DFT results

Formula; System; Theory; Remark; Result
excess hydrogen atom in a-Ti₃₅Si₂₂N₄₃; 1 cell, minimum-energy site, neighbor distances d(Ti) = 1.84, 1.84, 1.93 Å, excl. ZPE; PBEsol on rescaled r2SCAN geometries; "not checked against measurements; a learned potential made the glass"; solution energy at the most stable site (per atom, from H2 gas) -0.32 eV
excess oxygen atom in a-Ta₅₀N₃₂O₁₈; mean over sampled cells, zero-point vibrations neglected; RPBE on rescaled r2SCAN geometries; "not checked against measurements; a learned potential made the glass"; solution energy at the most stable site (per atom, from triplet O2 gas) -3.51 eV
excess oxygen atom in a-Al₆₀Ti₄₀; single cell, lowest-energy site, Ti neighbors at 1.96, 1.96, 1.98 and 1.99 Å, no ZPE; r2SCAN meta-GGA; "not checked against measurements; a learned potential made the glass"; solution energy at the most stable site (per atom, from triplet O2 gas) -4.77 eV
excess hydrogen atom in a-W₂N; 1 cell, minimum-energy site, neighbor distances d(N) = 1.02, 2.17, 2.42 Å, excl. ZPE; PBEsol on rescaled r2SCAN geometries; "not checked against measurements; the glass itself settled at a site, which makes this unsure; a learned potential made the glass"; solution energy at the most stable site (per atom, from H2 gas) -0.71 eV
excess chlorine atom in a-Ta₄N₅; in one cell, at the most stable site, with nearby atoms Ta 2.40, Ta 2.50, N 2.52, Ta 2.52, N 2.69, N 2.72, Ta 2.82, Ta 2.95 Å away, without zero-point energy; PBEsol on rescaled r2SCAN geometries; "not checked against measurements; a most stable site has a host atom moved to another place, and a lower one may have been missed; a learned potential made the glass"; solution energy at the most stable site (per atom, from Cl2 gas) -0.65 eV
excess nitrogen atom in a-Ti₄₂Si₈N₅₀; in one cell, at the most stable site, with nearby atoms Si 1.84, Ti 2.00, Ti 2.03, Ti 2.12, Ti 2.20 Å away, without zero-point energy; PBEsol on rescaled r2SCAN geometries; "not checked against measurements; a learned potential made the glass"; solution energy at the most stable site (per atom, from N2 gas) -2.38 eV
excess carbon atom in a-Ta₂N; in one cell, at the most stable site, with nearby atoms Ta 2.11, Ta 2.17, Ta 2.21, Ta 2.28, Ta 2.33, Ta 2.51 Å away, without zero-point energy; RPBE on rescaled r2SCAN geometries; "not checked against measurements; a learned potential made the glass"; solution energy at the most stable site (per atom, from diamond) -1.56 eV
excess nitrogen atom in a-Ti₃₇Al₂₇C₃₆; in one cell, at the most stable site, with nearby atoms Al 1.92, Al 1.93, Ti 2.13, Ti 2.15, Ti 2.20 Å away, without zero-point energy; r2SCAN meta-GGA; "not checked against measurements; a learned potential made the glass"; solution energy at the most stable site (per atom, from N2 gas) -1.77 eV